DFT results

Within PBEsol (partly with r2SCAN force constants) + T-matrix and Boltzmann transport, In on the Si site in beta-Si3N4 (charge -3, In relaxed off the site, like an interstitial beside a vacancy, no free-carrier scattering, 1e20 defects/cm³, averaged over directions) (remark: the same calculation in r2SCAN missed its lab check on dopants that give free carriers; the defect's scattering is probably a little low; this method makes the pure crystal's conductivity far too high) is found to have a κ_ph at room temperature for a 20 nm phonon-boundary scattering length of 14.1 W m-1 K-1, a κ_ph at room temperature for a 100 nm phonon-boundary scattering length of 23.5 W m-1 K-1 and a κ_ph at room temperature for a 1000 nm phonon-boundary scattering length of 34.2 W m-1 K-1.
Within PBEsol (partly with r2SCAN force constants) + T-matrix and Boltzmann transport, F on O's site in beta-Ga2O3 (C2/m) (threefold (two octahedral Ga neighbors) O site, charge +1, no free-carrier scattering, 1e20 defects/cm³, averaged over directions) (remark: the same calculation in r2SCAN missed its lab check on dopants that give free carriers; the defect's scattering is probably a little low) is found to have a κ_ph at room temperature for a 20 nm phonon-boundary scattering length of 5.48 W m-1 K-1, a κ_ph at room temperature for a 100 nm phonon-boundary scattering length of 8.85 W m-1 K-1 and a κ_ph at room temperature for a 1000 nm phonon-boundary scattering length of 13.3 W m-1 K-1.
The antimony monovacancy (V_Sb) in cubic AlSb (charge +3, no free-carrier scattering, 1e20 defects/cm³) was studied in r2SCAN + T-matrix and Boltzmann transport (remark: this method missed its lab check on dopants that give free carriers; the defect's scattering is probably a little low; a lower structure may have been missed; this charge state may not be the stable one), where its κ_ph at room temperature for a 20 nm phonon-boundary scattering length equals 3.13 W m-1 K-1, its κ_ph at room temperature for a 100 nm phonon-boundary scattering length equals 5.11 W m-1 K-1 and its κ_ph at room temperature for a 1000 nm phonon-boundary scattering length equals 7.77 W m-1 K-1.
Rh on C's site in 4H-SiC (P63mc) (4H polytype, quasi-cubic (k) C site, charge +1, no free-carrier scattering, 1e20 defects/cm³, averaged over directions) was studied in HSE06 (partly with r2SCAN force constants) + T-matrix and Boltzmann transport (remark: the same calculation in r2SCAN missed its lab check on dopants that give free carriers; from a small supercell, whose images affect the defect strongly), where its κ_L (300 K, defect mass perturbation only) equals 175 W m-1 K-1.
As on the Mg site in cubic MgO (Fm-3m) (charge +1, no free-carrier scattering) was studied in r2SCAN + T-matrix and Boltzmann transport (remark: this method missed its lab check on dopants that give free carriers; the defect's scattering is probably a little low), where its lattice thermal conductivity κ_L (300 K, 1e17 defects/cm³) equals 53.8 W m-1 K-1, its lattice thermal conductivity at room temperature for a defect concentration of 1 × 10¹⁸ cm⁻³ equals 53.6 W m-1 K-1, its lattice thermal conductivity κ_l (300 K, 1e19 defects/cm³) equals 52.2 W m-1 K-1, its k_ph (300 K, defect conc. 1e20 cm⁻³) equals 43.1 W m-1 K-1 and its lattice part of the thermal conductivity at room temperature with 1 × 10²¹ defects per cm³ equals 22.1 W m-1 K-1.
Ca on the Zn site in rhombohedral ZnInGaO4 (R3m) (ordered model, neutral, 1e20 defects/cm³) was studied in PBEsol (partly with r2SCAN force constants) + T-matrix and Boltzmann transport (remark: the same calculation in r2SCAN missed its lab check; the real, disordered material conducts heat much less well), where its in-plane (⊥ c) lattice thermal conductivity at room temperature equals 23.1 W m-1 K-1 and its κ_ph(300 K) along c equals 17.3 W m-1 K-1.
Ge on Al's site in zinc-blende AlP (F-43m) (charge +1, no free-carrier scattering, 1e20 defects/cm³) was studied in HSE06 (partly with r2SCAN force constants) + T-matrix and Boltzmann transport (remark: the same calculation in r2SCAN missed its lab check on dopants that give free carriers; the defect's scattering is probably a little low), where its lattice thermal conductivity at room temperature with defect scattering from force-constant changes only equals 93.9 W m-1 K-1.
Interstitial Al in zinc-blende GaAs (F-43m) (charge +3, no free-carrier scattering) was studied in PBEsol (partly with r2SCAN force constants) + T-matrix and Boltzmann transport (remark: the same calculation in r2SCAN missed its lab check on dopants that give free carriers; the defect's scattering is probably a little low), where its lattice thermal conductivity κ_L (300 K, 1e17 defects/cm³) equals 35.9 W m-1 K-1, its lattice thermal conductivity at room temperature for a defect concentration of 1 × 10¹⁸ cm⁻³ equals 35.6 W m-1 K-1, its lattice thermal conductivity κ_l (300 K, 1e19 defects/cm³) equals 32.8 W m-1 K-1, its k_ph (300 K, defect conc. 1e20 cm⁻³) equals 22.3 W m-1 K-1 and its lattice part of the thermal conductivity at room temperature with 1 × 10²¹ defects per cm³ equals 11.1 W m-1 K-1.
Within HSE06 (partly with r2SCAN force constants) + T-matrix and Boltzmann transport, interstitial W in wurtzite AlN (P63mc) (neutral, 1e20 defects/cm³, averaged over directions) (remark: the same calculation in r2SCAN missed its lab check; from a small supercell, whose images affect the defect strongly) is found to have a κ_ph at room temperature for a 20 nm phonon-boundary scattering length of 22.2 W m-1 K-1, a κ_ph at room temperature for a 100 nm phonon-boundary scattering length of 37.3 W m-1 K-1 and a κ_ph at room temperature for a 1000 nm phonon-boundary scattering length of 51.9 W m-1 K-1.
P on the N site in zinc-blende BN (neutral, 1e20 defects/cm³) was studied in HSE06 (partly with r2SCAN force constants) + T-matrix and Boltzmann transport (remark: the same calculation in r2SCAN missed its lab check), where its κ_L (300 K, defect mass perturbation only) equals 598 W m-1 K-1 and its lattice thermal conductivity at room temperature with defect scattering from force-constant changes only equals 731 W m-1 K-1.
Within r2SCAN + T-matrix and Boltzmann transport, Sc on Zn's site in wurtzite ZnO (P63mc) (charge +1, no free-carrier scattering, 1e20 defects/cm³, averaged over directions) (remark: this method missed its lab check on dopants that give free carriers) is found to have a κ_L (300 K, defect mass perturbation only) of 46.7 W m-1 K-1.
Within r2SCAN + T-matrix and Boltzmann transport, Sr on C's site in C (Fd-3m) (charge -1, 1 unpaired electron, no free-carrier scattering) (remark: this method missed its lab check on dopants that give free carriers; leaves out scattering by the defect's spin or reorientation; rough, as it's largely extrapolated to long waves; its structure depends on the supercell's size) is found to have a lattice part of the thermal conductivity at room temperature with 1 × 10²¹ defects per cm³ of 72.8 W m-1 K-1.
Within PBEsol (partly with r2SCAN force constants) + Boltzmann transport (3- and 4-phonon scattering), bixbyite In2O3 (Ia-3) (remark: not checked against measurements) is found to have an isotopically pure lattice thermal conductivity at room temperature of 12.8 W m-1 K-1.
Ru on the Ga site in wurtzite GaN (charge +1, no free-carrier scattering, 1e20 defects/cm³, averaged over directions) was studied in r2SCAN + T-matrix and Boltzmann transport (remark: this method missed its lab check on dopants that give free carriers; the defect's scattering is probably a little low), where its lattice thermal conductivity at room temperature with defect scattering from force-constant changes only equals 170 W m-1 K-1.
Al on the In site in ZB InAs (neutral, 1e20 defects/cm³) was studied in HSE06 (partly with r2SCAN force constants) + T-matrix and Boltzmann transport (remark: the same calculation in r2SCAN missed its lab check), where its κ_L (300 K, defect mass perturbation only) equals 22.0 W m-1 K-1 and its lattice thermal conductivity at room temperature with defect scattering from force-constant changes only equals 24.8 W m-1 K-1.
Within r2SCAN + T-matrix and Boltzmann transport, F on the O site in rutile SnO2 (P42/mnm) (charge +1, no free-carrier scattering, 1e20 defects/cm³, averaged over directions) (remark: this method missed its lab check on dopants that give free carriers; the defect's scattering is probably a little low) is found to have a lattice thermal conductivity at room temperature with defect scattering from force-constant changes only of 43.2 W m-1 K-1.
Interstitial Li in monoclinic HfO2 (P21/c) (charge +1, no free-carrier scattering, 1e20 defects/cm³, axes a < b < c) was studied in r2SCAN + T-matrix and Boltzmann transport (remark: this method missed its lab check on dopants that give free carriers; the defect's scattering is probably a little low; the host's anharmonic force constants fit less well than usual), where its lattice thermal conductivity along the a axis at room temperature equals 12.2 W m-1 K-1, its phonon thermal conductivity in the b direction at room temperature equals 13.2 W m-1 K-1 and its κ_lat normal to the ab plane at room temperature equals 10.3 W m-1 K-1.
Fe on Al's site in α-Al2O3 (R-3c) (neutral, 5 unpaired electrons, 1e20 defects/cm³, averaged over directions) was studied in r2SCAN + T-matrix and Boltzmann transport (remark: this method missed its lab check; leaves out scattering by the defect's spin or reorientation), where its κ_ph at room temperature for a 20 nm phonon-boundary scattering length equals 12.1 W m-1 K-1, its κ_ph at room temperature for a 100 nm phonon-boundary scattering length equals 19.7 W m-1 K-1 and its κ_ph at room temperature for a 1000 nm phonon-boundary scattering length equals 29.0 W m-1 K-1.
Within r2SCAN + T-matrix and Boltzmann transport, H on the Sb site in GaSb-I (charge -2, H relaxed off the site, like an interstitial beside a vacancy, no free-carrier scattering, 1e20 defects/cm³) (remark: this method missed its lab check on dopants that give free carriers; the defect's scattering is probably a little low; rough, as an atom is too loosely held to be harmonic) is found to have a lattice thermal conductivity at room temperature with defect scattering from force-constant changes only of 8.15 W m-1 K-1.
Sb on the Al site in zinc-blende AlAs (neutral, 1e20 defects/cm³) was studied in r2SCAN + T-matrix and Boltzmann transport (remark: this method missed its lab check), where its κ_ph at room temperature for a 20 nm phonon-boundary scattering length equals 6.33 W m-1 K-1, its κ_ph at room temperature for a 100 nm phonon-boundary scattering length equals 11.5 W m-1 K-1 and its κ_ph at room temperature for a 1000 nm phonon-boundary scattering length equals 16.5 W m-1 K-1.
The indium monovacancy (V_In) in wurtzite InN (P63mc) (charge -3, no free-carrier scattering, averaged over directions) was studied in HSE06 (partly with r2SCAN force constants) + T-matrix and Boltzmann transport (remark: the same calculation in r2SCAN missed its lab check on dopants that give free carriers; the defect's scattering is probably a little low; rough, as it's largely extrapolated to long waves; a lower structure may have been missed; this charge state may not be the stable one), where its lattice part of the thermal conductivity at room temperature with 1 × 10²¹ defects per cm³ equals 10.7 W m-1 K-1.
Sn on the P site in zinc-blende BP (charge -1, no free-carrier scattering) was studied in r2SCAN + T-matrix and Boltzmann transport (remark: this method missed its lab check on dopants that give free carriers), where its lattice thermal conductivity κ_L (300 K, 1e17 defects/cm³) equals 466 W m-1 K-1, its lattice thermal conductivity at room temperature for a defect concentration of 1 × 10¹⁸ cm⁻³ equals 425 W m-1 K-1, its lattice thermal conductivity κ_l (300 K, 1e19 defects/cm³) equals 311 W m-1 K-1, its k_ph (300 K, defect conc. 1e20 cm⁻³) equals 148 W m-1 K-1 and its lattice part of the thermal conductivity at room temperature with 1 × 10²¹ defects per cm³ equals 46.2 W m-1 K-1.
Within HSE06 (partly with r2SCAN force constants) + T-matrix and Boltzmann transport, N on the Ge site in zinc-blende Ge0.5Si0.5 (ordered model, neutral, 1 unpaired electron, N relaxed off the site) (remark: the same calculation in r2SCAN missed its lab check; leaves out scattering by the defect's spin or reorientation; from a small supercell, whose images affect the defect strongly; the real, disordered material conducts heat much less well) is found to have a lattice thermal conductivity κ_L (300 K, 1e17 defects/cm³) of 132 W m-1 K-1, a lattice thermal conductivity at room temperature for a defect concentration of 1 × 10¹⁸ cm⁻³ of 129 W m-1 K-1, a lattice thermal conductivity κ_l (300 K, 1e19 defects/cm³) of 104 W m-1 K-1, a k_ph (300 K, defect conc. 1e20 cm⁻³) of 48.2 W m-1 K-1 and a lattice part of the thermal conductivity at room temperature with 1 × 10²¹ defects per cm³ of 16.5 W m-1 K-1.
N at an interstitial site in diamond cubic Si (charge +1, no free-carrier scattering) was studied in HSE06 (partly with r2SCAN force constants) + T-matrix and Boltzmann transport (remark: the same calculation in r2SCAN missed its lab check on dopants that give free carriers; rough, as it's largely extrapolated to long waves; from a small supercell, whose images affect the defect strongly), where its lattice part of the thermal conductivity at room temperature with 1 × 10²¹ defects per cm³ equals 28.7 W m-1 K-1.